Computed values

monoclinic K3Y2ScO6 (C2/m) | r2SCAN | electron density-of-states effective mass 1.4 mₑ | NC (300 K) 4.1e+19 cm⁻³ | gap to the next-higher conduction band 0.67 eV | effective mass of holes 2.3 mₑ | density-of-states mass md* for holes 4.5 mₑ | valence-band effective DOS at 300 K 2.4e+20 cm⁻³
tetragonal Li2BeSiS4 (I-4) | HSE06 | calculated band-gap energy 4.24 eV